Calculated properties

- HfRh6Al5 [Cmmm], (010) surface, 12.6 Å film: HSE06 (remark: doubtful: it includes the strain energy of another functional's geometry) surface formation energy 1.92 J/m²
- tetragonal Ir5CuAl4 (110) [P4/mmm, No. 123], 6.3 Å thick film: SevenNet-0 (machine-learned potential) surface formation energy 1.97 J/m²
- tetragonal Sc2RuBi (110) [P4/mmm, No. 123], 4.6 Å thick film: MACE-MPA-0 (machine-learned potential) surface formation energy 0.93 J/m²
- Mg2Pb2Se3Te [P1], (010) surface, 8.3 Å film: PET-MAD-S 1.6 (machine-learned potential) surface formation energy 0.33 J/m²
- YBiO4 [C2/c], (010) surface, 11.0 Å film: HSE06 surface formation energy 1.21 J/m²
- Heusler NbNi2Ga [Fm-3m], (110) surface, 6.3 Å film: PBEsol surface formation energy 2.11 J/m²
- CuIn2PSe2 [I-4m2], (100) surface, 8.2 Å film: LDA (remark: doubtful: it includes the strain energy of another functional's geometry) surface formation energy 0.62 J/m²
- In2Ga2N3As [R3m], (11-20) surface, 3.5 Å film: PBEsol surface formation energy 0.68 J/m²
- tetragonal AuCu2 (110) [I4/mmm, No. 139], 10.8 Å thick film: WC (remark: doubtful: it includes the strain energy of another functional's geometry) surface formation energy 1.58 J/m²
- cubic Ti6In2O (111) [Fm-3m, No. 225], 19.1 Å thick film: SevenNet-l3i5 (machine-learned potential) surface formation energy 1.37 J/m²
- trigonal SrMgAu2Ga2 (10-10) [P-3m1, No. 164], 11.6 Å thick film: r2SCAN+SOC (remark: doubtful: it includes the strain energy of another functional's geometry) surface formation energy 1.17 J/m²
- Ba2HgO2Br2 [C2/m], (010) surface, 4.2 Å film: MACE-MPA-0+D3(BJ) (machine-learned potential) surface formation energy 0.49 J/m²
- tetragonal Ti6RhCu (100) [I4/mmm, No. 139], 6.4 Å thick film: PBEsol surface formation energy 2.10 J/m²
- Pd5Ag [Cmmm], (010) surface, 17.6 Å film: rev-vdW-DF2 (remark: doubtful: it includes the strain energy of another functional's geometry) surface formation energy 1.90 J/m²
- monoclinic Zr6N5 (110) [C2/m, No. 12], 4.6 Å thick film: HISS (remark: doubtful: it includes the strain energy of another functional's geometry) surface formation energy 2.35 J/m²
- orthorhombic Ir5Rh4 (001) [Immm, No. 71], 11.4 Å thick film: SevenNet-l3i5 (machine-learned potential) surface formation energy 2.11 J/m²
- ScHfIr2 [P4/mmm], (110) surface, 8.8 Å film: r2SCAN surface formation energy 1.94 J/m²
- orthorhombic Al2AsSb (010) [Pmc2_1, No. 26], 14.4 Å thick film: PBEsol surface formation energy 0.59 J/m²
- tetragonal MgTiNi (100) [P4/nmm, No. 129], 7.5 Å thick film: PBEsol surface formation energy 1.81 J/m²
- V9Cu [Cmmm], (010) surface, 4.0 Å film: HSE06 (remark: doubtful: it includes the strain energy of another functional's geometry) surface formation energy 2.48 J/m²
- ZrCoSi [P4/nmm], (100) surface, 5.6 Å film: r2SCAN surface formation energy 2.49 J/m²
- orthorhombic Na3H2I (100) [Immm, No. 71], 8.6 Å thick film: PBEsol surface formation energy 0.28 J/m²
- Sc3NO3 [P21/m], (010) surface, 4.7 Å film: LDA (remark: doubtful: it includes the strain energy of another functional's geometry) surface formation energy 2.15 J/m²
- rhombohedral CsRhSe2 (11-20) [R3m, No. 160], 3.9 Å thick film: MACE-MPA-0 (machine-learned potential) surface formation energy 0.23 J/m²
- Y5RuIr4 [P4/mmm], (110) surface, 9.6 Å film: HSE12s (remark: doubtful: it includes the strain energy of another functional's geometry) surface formation energy 1.60 J/m²
- orthorhombic BiGaO3 (001) [Pnma, No. 62], 10.8 Å thick film: SCAN+rVV10 (remark: doubtful: it includes the strain energy of another functional's geometry) surface formation energy 0.86 J/m²
- VCr2Mn [F-43m], (110) surface, 10.0 Å film: rMS-RPBEl (remark: doubtful: it includes the strain energy of another functional's geometry) surface formation energy 3.33 J/m²
- tetragonal Cr2Co (110) [I4/mmm, No. 139], 8.5 Å thick film: HSE06 (remark: doubtful: it includes the strain energy of another functional's geometry) surface formation energy 3.62 J/m²
- monoclinic MoRuGe4 (010) [P2_1/m, No. 11], 7.0 Å thick film: PBEsol surface formation energy 1.50 J/m²
- RuRhNi2 [I-4m2], (100) surface, 3.6 Å film: HSE06 (remark: doubtful: it includes the strain energy of another functional's geometry) surface formation energy 2.61 J/m²
- CaAl2Te4 [P4/nbm], (100) surface, 12.0 Å film: HSE03 (remark: doubtful: it includes the strain energy of another functional's geometry) surface formation energy 0.14 J/m²
- YIrSn [Pnma], (001) surface, 8.0 Å film: PBEsol surface formation energy 1.49 J/m²